Calculated properties

Calculations on the (010) surface of monoclinic Mn₂SbVO₆ (P2₁/c) (5.4 Å film) with r2SCAN+rVV10 (remark: not the ground state; doubtful: it includes the strain energy of another functional's geometry) yield a surface energy of 0.77 J/m².
With r2SCAN+rVV10, we obtain for Pt on the Bi site in rhombohedral BiAlO₃ (R3c) (1 in 8) a computed widest gap near the Fermi level of 1.389 eV and a computed gap between filled and empty levels of 1.389 eV.
Calculations on In3Al2GaSb6 (P31m) with DFT (r2SCAN) yield a volume of 32.2 Å³ per atom.
With DFT (r2SCAN), we obtain for a neutral Ge-on-Co antisite in La5Co2Ge (Fmmm) (32-atom cell) a density of states within about 0.4 eV of the Fermi level of 0.850 states/eV per atom.